Formula; Space group; Method; Result
AgRhTe4 (silver rhodium telluride); P2/m; r2SCAN+rVV10; "Vzz at the Ag nucleus 9.07 ×10²¹ V/m²; Ag-site field-gradient asymmetry parameter 0.23; Vzz at the Rh nucleus 2.24 ×10²¹ V/m²; Rh-site field-gradient asymmetry parameter 0.21"
Y4O (yttrium oxide); Pm-3m; r2SCAN; "Vzz at the O nucleus -1.13 ×10²¹ V/m²; O-site field-gradient asymmetry parameter 0.00; magnitude of e²qQ/h at the O site 0.697 MHz; position of the highest-frequency peak in the oxygen NQR spectrum 0.209 MHz"
TlMgRuF6 (thallium magnesium ruthenium fluoride); Cm; r2SCAN; "Vzz at the Mg nucleus -1.13 ×10²¹ V/m²; Mg-site field-gradient asymmetry parameter 0.52; magnitude of e²qQ/h at the Mg site 5.45 MHz; position of the highest-frequency peak in the magnesium NQR spectrum 1.56 MHz"
LaPd2Al2 intermetallic; I4/mmm; r2SCAN; "Vzz at the La nucleus -2.64 ×10²¹ V/m²; La-site field-gradient asymmetry parameter 0.00; magnitude of e²qQ/h at the La site 13.2 MHz; position of the highest-frequency peak in the lanthanum NQR spectrum 2.82 MHz; Vzz at the Pd nucleus 0.99 ×10²¹ V/m²; Pd-site field-gradient asymmetry parameter 0.00"
CdSnAsP; Cc; r2SCAN+rVV10; "Vzz at the Cd nucleus 3.69 ×10²¹ V/m²; Cd-site field-gradient asymmetry parameter 0.50; Vzz at the Sn nucleus 0.29 ×10²¹ V/m²; Sn-site field-gradient asymmetry parameter 0.86; Vzz at the As nucleus -15.8 ×10²¹ V/m²; As-site field-gradient asymmetry parameter 0.66"
ScInF6 (scandium indium fluoride); R-3; r2SCAN; "Vzz at the Sc nucleus -0.33 ×10²¹ V/m²; Sc-site field-gradient asymmetry parameter 0.00; magnitude of e²qQ/h at the Sc site 1.74 MHz; position of the highest-frequency peak in the scandium NQR spectrum 0.373 MHz; Vzz at the In nucleus -0.65 ×10²¹ V/m²; In-site field-gradient asymmetry parameter 0.00"
Sr2Zn3InAl4 intermetallic; P-4m2; r2SCAN; "Vzz at the Sr nucleus 2.64 ×10²¹ V/m²; Sr-site field-gradient asymmetry parameter 0.32; magnitude of e²qQ/h at the Sr site 19.5 MHz; position of the highest-frequency peak in the strontium NQR spectrum 3.22 MHz; Vzz at the In nucleus -8.76 ×10²¹ V/m²; In-site field-gradient asymmetry parameter 0.00"
CsUTiSe5 (cesium uranium titanium selenide); Pmma; r2SCAN+rVV10; "Vzz at the Cs nucleus 2.05 ×10²¹ V/m²; Cs-site field-gradient asymmetry parameter 0.33; magnitude of e²qQ/h at the Cs site 0.170 MHz; position of the highest-frequency peak in the cesium NQR spectrum 0.036 MHz; Vzz at the Ti nucleus -3.26 ×10²¹ V/m²; Ti-site field-gradient asymmetry parameter 0.07"
Am3O4Br; Cmcm; r2SCAN; "Vzz at the Br nucleus 6.96 ×10²¹ V/m²; Br-site field-gradient asymmetry parameter 0.88; magnitude of e²qQ/h at the Br site 51.9 MHz; position of the highest-frequency peak in the bromine NQR spectrum 29.2 MHz"
NbNi9Ge2 (niobium nickel germanide); P4/mmm; r2SCAN; "Vzz at the Nb nucleus 2.82 ×10²¹ V/m²; Nb-site field-gradient asymmetry parameter 0.00; magnitude of e²qQ/h at the Nb site 21.9 MHz; position of the highest-frequency peak in the niobium NQR spectrum 3.64 MHz; Vzz at the Ge nucleus 0.70 ×10²¹ V/m²; Ge-site field-gradient asymmetry parameter 0.00"
BiInTeO6; P-31c; r2SCAN; "Vzz at the Bi nucleus -5.16 ×10²¹ V/m²; Bi-site field-gradient asymmetry parameter 0.00; magnitude of e²qQ/h at the Bi site 52.6 MHz; position of the highest-frequency peak in the bismuth NQR spectrum 8.77 MHz; Vzz at the In nucleus 8.32 ×10²¹ V/m²; In-site field-gradient asymmetry parameter 0.00"
NbPd2Cu2 intermetallic; C2/m; r2SCAN; "Vzz at the Nb nucleus 5.44 ×10²¹ V/m²; Nb-site field-gradient asymmetry parameter 0.58; magnitude of e²qQ/h at the Nb site 42.1 MHz; position of the highest-frequency peak in the niobium NQR spectrum 6.82 MHz; Vzz at the Pd nucleus -5.57 ×10²¹ V/m²; Pd-site field-gradient asymmetry parameter 0.18"